## Al2PdY (space group Cmcm), (0 0 1)-oriented surface, outermost layer Al, subsurface YPd
r2SCAN results
direction-averaged surface stress (tensile positive): 1.2 N/m

## FeB-type zirconium monosilicide, (0 0 1)-oriented surface, outermost layer ZrSi, subsurface ZrSi
r2SCAN results
direction-averaged surface stress (tensile positive): 0.9 N/m

## L21 Cu2MnSn, (1 1 1)-oriented surface, outermost layer half a plane of Sn, subsurface Cu
r2SCAN results
direction-averaged surface stress (tensile positive): 2.4 N/m

## Sr2NiO4 (space group Fd-3m), (100) surface, ending in half a plane of Sr over 2 O
r2SCAN results
direction-averaged surface stress (tensile positive): 0.4 N/m

## wolframite-type scandium tantalate (space group P2/c), (0 1 0)-oriented surface, outermost layer 2 O, subsurface Sc
r2SCAN results
direction-averaged surface stress (tensile positive): 1.6 N/m

## stannite copper cadmium tin sulfide, (0 0 1)-oriented surface, outermost layer half a plane of Cu, subsurface 2 S
r2SCAN results
direction-averaged surface stress (tensile positive): -0.1 N/m

## SmPd2Ge2 (space group I4/mmm), (101) surface, ending in half a plane of Sm over Pd
r2SCAN results
direction-averaged surface stress (tensile positive): 0.9 N/m

## AlGa2Sb3 (space group I-4m2), (1 1 6)-oriented surface, outermost layer AlGa2Sb3, subsurface AlGa2Sb3
r2SCAN+rVV10 results
direction-averaged surface stress (tensile positive): 0.5 N/m

## LaPdSb2 (space group P4/nmm), (101) surface, ending in Sb over PdSb
r2SCAN+rVV10 results
direction-averaged surface stress (tensile positive): 0.9 N/m

## CaSc4Rh5 (space group P4/mmm), (101) surface, ending in ScRh over ScRh and CaRh
r2SCAN results
direction-averaged surface stress (tensile positive): 0.6 N/m

## Sc2TaRu3 (space group Cmmm), (010) surface, ending in Sc over Ru
r2SCAN results
direction-averaged surface stress (tensile positive): 0.8 N/m

## C54 TiSi2 (space group Fddd), (010) surface, ending in Si over Ti
r2SCAN results
direction-averaged surface stress (tensile positive): 0.4 N/m

## TeZr2 (space group C2/m), (0 0 1)-oriented surface, outermost layer Zr, subsurface Te
r2SCAN+rVV10 results
direction-averaged surface stress (tensile positive): 0.1 N/m

## In2LiRu (space group Fm-3m), (1 0 0)-oriented surface, outermost layer half a plane of In, subsurface LiRu
r2SCAN results
direction-averaged surface stress (tensile positive): 1.1 N/m

## magnesium silicide (space group Pnma), (1 0 1)-oriented surface, outermost layer MgSi, subsurface Mg
r2SCAN results
direction-averaged surface stress (tensile positive): 0.4 N/m

## AgPdPtZn (space group P4mm), (1 0 0)-oriented surface, outermost layer half a plane of PdPt, subsurface AgZn
r2SCAN results
direction-averaged surface stress (tensile positive): 1.6 N/m